TiO2 with an amorphous structure, reaction Ti-O + NH3 → Ti-NH2 + H-O of one molecule with one Ti-O bond, at one 1.92 Å bond picked for a low transition state, with the attacked Ti bonded to 5 O, and the leaving O to 3 Ti at angles of 105° and 114° to the bond, with the molecule beside it, before it reacts | r²SCAN+rVV10 (remark: a learned potential made the glass; other bonds change too) | d(Ti–O) between the attacked and leaving atoms 1.93 angstrom | Ti(attacked)–N(molecule) distance 2.97 angstrom | separation between the incoming molecule's N and the transferred H 1.02 angstrom | distance between the leaving-group oxygen and the transferring hydrogen 1.92 angstrom